DFT results

DFT (r2SCAN) predicts that IrInLaO6 [P-31c] has a mean Bader atomic volume of lanthanum of 19.5 Å3, a mean Bader atomic volume of indium of 11.9 Å3, a mean Bader atomic volume of iridium of 10.6 Å3 and a mean Bader atomic volume of oxygen of 14.4 Å3.
DFT (r2SCAN) predicts that InTa(PO4)2(SO4) [Cc] has a mean Bader atomic volume of indium of 11.4 Å3, a mean Bader atomic volume of tantalum of 9.1 Å3, a mean Bader atomic volume of phosphorus of 2.8 Å3, a mean Bader atomic volume of sulfur of 3.4 Å3 and a mean Bader atomic volume of oxygen of 16.4 Å3.
r2SCAN+rVV10 gives C4H2N2NiO5S [P21] a mean Bader atomic volume of nickel of 8.8 Å3, a mean Bader atomic volume of carbon of 6.6 Å3, a mean Bader atomic volume of oxygen of 15.5 Å3, a mean Bader atomic volume of nitrogen of 12.7 Å3, a mean Bader atomic volume of hydrogen of 1.5 Å3 and a mean Bader atomic volume of sulfur of 18.5 Å3.
DFT (r2SCAN) gives ZnPdLaSi2 [I-4m2] a mean Bader atomic volume of lanthanum of 21.0 Å3, a mean Bader atomic volume of palladium of 19.9 Å3, a mean Bader atomic volume of zinc of 14.1 Å3 and a mean Bader atomic volume of silicon of 18.1 Å3.
r2SCAN+U predicts that MnK4F6 [R-3c] has a mean Bader atomic volume of potassium of 19.2 Å3, a mean Bader atomic volume of manganese of 9.6 Å3 and a mean Bader atomic volume of fluorine of 16.3 Å3.
DFT (r2SCAN) gives AuPt2Mg3La3 [P-62m] a mean Bader atomic volume of lanthanum of 23.6 Å3, a mean Bader atomic volume of magnesium of 8.7 Å3, a mean Bader atomic volume of platinum of 37.3 Å3 and a mean Bader atomic volume of gold of 44.9 Å3.
DFT (r2SCAN) gives Zn4MnHf [F-43m] a mean Bader atomic volume of hafnium of 15.7 Å3, a mean Bader atomic volume of manganese of 15.1 Å3 and a mean Bader atomic volume of zinc of 14.7 Å3.
DFT (r2SCAN) predicts that CaCu6In6 [Immm] has a mean Bader atomic volume of calcium of 13.7 Å3, a mean Bader atomic volume of copper of 14.9 Å3 and a mean Bader atomic volume of indium of 20.8 Å3.
DFT (r2SCAN) predicts that Pd3Ni2Fe3 [Pmmm] has a mean Bader atomic volume of iron of 10.8 Å3, a mean Bader atomic volume of nickel of 11.7 Å3 and a mean Bader atomic volume of palladium of 15.8 Å3.
DFT (r2SCAN) gives RhNb3Te6 [P6322] a mean Bader atomic volume of rhodium of 17.5 Å3, a mean Bader atomic volume of niobium of 16.3 Å3 and a mean Bader atomic volume of tellurium of 29.6 Å3.
DFT (r2SCAN) predicts that Al4Ni3Mn [Pmmm] has a mean Bader atomic volume of manganese of 16.9 Å3, a mean Bader atomic volume of nickel of 17.8 Å3 and a mean Bader atomic volume of aluminum of 6.8 Å3.
DFT (r2SCAN) predicts that Ni9FeSi2 [P4/mmm] has a mean Bader atomic volume of iron of 9.9 Å3, a mean Bader atomic volume of nickel of 10.6 Å3 and a mean Bader atomic volume of silicon of 10.9 Å3.
r2SCAN+rVV10 gives SmCsSiS4 [P212121] a mean Bader atomic volume of cesium of 38.1 Å3, a mean Bader atomic volume of samarium of 17.8 Å3, a mean Bader atomic volume of silicon of 5.4 Å3 and a mean Bader atomic volume of sulfur of 31.8 Å3.
DFT (r2SCAN) gives Pd6Ca5Sr [Immm] a mean Bader atomic volume of strontium of 18.3 Å3, a mean Bader atomic volume of calcium of 13.6 Å3 and a mean Bader atomic volume of palladium of 29.9 Å3.
r2SCAN+rVV10 gives C5H6Cl2HgI2N2 [P-1] a mean Bader atomic volume of mercury of 25.4 Å3, a mean Bader atomic volume of carbon of 8.8 Å3, a mean Bader atomic volume of nitrogen of 11.4 Å3, a mean Bader atomic volume of hydrogen of 6.6 Å3, a mean Bader atomic volume of iodine of 50.6 Å3 and a mean Bader atomic volume of chlorine of 29.5 Å3.
DFT (r2SCAN) gives ZrWFe4 [F-43m] a mean Bader atomic volume of zirconium of 12.9 Å3, a mean Bader atomic volume of tungsten of 19.2 Å3 and a mean Bader atomic volume of iron of 12.8 Å3.
DFT (r2SCAN) gives Al4PtSr [Cmcm] a mean Bader atomic volume of strontium of 17.9 Å3, a mean Bader atomic volume of platinum of 37.4 Å3 and a mean Bader atomic volume of aluminum of 15.9 Å3.
r2SCAN+U+rVV10 gives VCrKBr6 [P-31c] a mean Bader atomic volume of potassium of 22.1 Å3, a mean Bader atomic volume of chromium of 10.3 Å3, a mean Bader atomic volume of vanadium of 12.0 Å3 and a mean Bader atomic volume of bromine of 37.1 Å3.
DFT (r2SCAN) gives SnAu [Fm-3m] a mean Bader atomic volume of gold of 25.6 Å3 and a mean Bader atomic volume of tin of 20.5 Å3.
DFT (r2SCAN) gives NiFeB2 [Amm2] a mean Bader atomic volume of iron of 8.7 Å3, a mean Bader atomic volume of nickel of 9.0 Å3 and a mean Bader atomic volume of boron of 7.1 Å3.
r2SCAN+rVV10 predicts that NBrCl [P-1] has a mean Bader atomic volume of nitrogen of 18.0 Å3, a mean Bader atomic volume of bromine of 31.8 Å3 and a mean Bader atomic volume of chlorine of 27.9 Å3.
DFT (r2SCAN) predicts that zinc disulfate [P-1] has a mean Bader atomic volume of zinc of 8.5 Å3, a mean Bader atomic volume of sulfur of 3.7 Å3 and a mean Bader atomic volume of oxygen of 15.4 Å3.
DFT (r2SCAN) predicts that NiTa4Si [I422] has a mean Bader atomic volume of tantalum of 16.0 Å3, a mean Bader atomic volume of nickel of 14.5 Å3 and a mean Bader atomic volume of silicon of 16.2 Å3.
DFT (r2SCAN) gives CaYPd2In4 [Amm2] a mean Bader atomic volume of calcium of 14.3 Å3, a mean Bader atomic volume of yttrium of 17.4 Å3, a mean Bader atomic volume of palladium of 24.0 Å3 and a mean Bader atomic volume of indium of 24.8 Å3.